Computed values

cleavage of the Si–Ge bond by aqueous F⁻ in the SiH2F-GeH3 cluster model of SiGe, 3 added explicit waters, c(etchant) = 1 mol/L, along the associative path
functional: ωB97M-V/C-PCM//B3LYP-D4
remark: this method missed its lab check; the change with temperature is unreliable; ωB97M-V's barriers for Ge and SiGe are far above those from measured etch rates
log10 of the per-bond transition state theory rate in s⁻¹ at 80 °C in 1 M etchant: 6.0

zinc-blende GaAs (space group F-43m), Mn on Ga's site, charge -1, spin 5/2, about Td symmetry, nucleus: As with 4 Ga at 2.45 to 2.46 Å, 10.13 Å from the atom with the most spin, mean of 12 alike
functional: HSE06 hybrid DFT
remark: the isotropic part lacks core polarization; in a test radical the isotropic part was over 25% off the all-electron value
arsenic-75 hyperfine tensor eigenvalue with the smallest absolute value: 0.74 MHz
⁷⁵As A-tensor principal value (second largest in magnitude): 0.75 MHz
arsenic-75 hyperfine tensor eigenvalue with the largest absolute value: 0.95 MHz

conversion of surface-bound Me-amd and CH3CH2OH into surface-bound HMe-amd and CH3CH2O on cobalt (0001), HMe-amd: N,N'-dimethylacetamidine, Me-amd: N,N'-dimethylacetamidinate
functional: harmonic transition-state theory on optB88-vdW//rev-vdW-DF2
remark: the same calculation in rev-vdW-DF2 missed its lab check on barriers
200 °C forward rate constant per site at unit coverages, log10(k/s⁻¹): 11.9
300 °C forward rate constant per site at unit coverages, log10(k/s⁻¹): 11.8
400 °C forward rate constant per site at unit coverages, log10(k/s⁻¹): 11.7
log10 of the site-normalized backward rate constant in s⁻¹ at unit coverages, 300 °C: 10.4

WC (space group P-6m2), vacancy-mediated migration of palladium, substituting for W, as a complex with a vacant W site
functional: RPBE on r²SCAN geometries
remark: the same calculation in r2SCAN missed its lab check
activation energy of diffusion at a fixed vacancy concentration: 2.93 eV

SiC (space group P63mc), Ta on Si's site at the Si core of the basal 90° Shockley partial, 4H polytype, Burgers vector 1/3⟨1-100⟩, line along ⟨11-20⟩, glide plane (0001), core structure: glide set, with the single-period reconstruction, one defect per 12.3 Å of line
functional: HSE06 on r²SCAN geometries
remark: not checked against measurements
equilibrium charge state q at the dislocation core for EF = E_VBM + Eg/2: 1 e
ground-state charge of the defect in bulk material away from the dislocation, EF at the middle of the band gap: 1 e
+1/0 charge-state transition energy at the dislocation core, referenced to the bulk valence band edge: 2.01 eV
0/-1 charge-state transition energy at the dislocation core, referenced to the bulk valence band edge: 2.28 eV
Fermi level above the bulk VBM at which the defect in the bulk changes between charge states +1 and 0: 2.51 eV
Fermi level above the bulk VBM at which the defect in the bulk changes between charge states 0 and -1: 3.13 eV

W(CO)6 adsorbed on W(110)-(2×1)-O with 0.5 ML O in threefold hollows, coverage 0.88 per nm², reacted: split into WC5O5 (on W) and CO (on W), 1 W-C bond opened
functional: vdW-DF2
remark: not checked against measurements; other products may be lower
adsorption energy of the reacted state relative to the gas-phase molecule (negative if exothermic): -0.15 eV

amorphous-phase WO3, one He atom, at the migration bottleneck of one glass model, centred 3.65 Å from the nearest atom before gas insertion, tightest contact 3.64 Å from guest He to host O
functional: PBE0-D3(BJ) on r²SCAN+rVV10 geometries
remark: not checked against measurements; a learned potential made the glass; its cells are open ones, with large voids; counted from a lower form of the glass; the top is approximate, as no saddle converged
bottleneck energy of the easiest diffusion path through the glass, relative to the most stable site: 0.00 eV

α-cristobalite SiO2(101) with a single-silanol density of 4.9 nm⁻², band of the bend of OH bonded to Si (mixed with the Si-O stretch of OH bonded to Si; motion of the slab's own bonds; the lower in wavenumber of 2 such; 4 modes per cell) at the reacting site before the step O-MoOCl3* + H2O → O-MoOCl2(OH)* + HCl (earlier: MoOCl4 binds at O-H and loses Cl as HCl), A_cell = 1.6 nm²
functional: r²SCAN+rVV10
participation of the named motion in the band: 61 %